rhombohedral BaTiO3 (R3m), Pb on Ti's site
functional: r2SCAN
Bader charge of the Pb atom in charge state 0: 2.20 e
Bader charge of the Pb atom in charge state -2: 1.41 e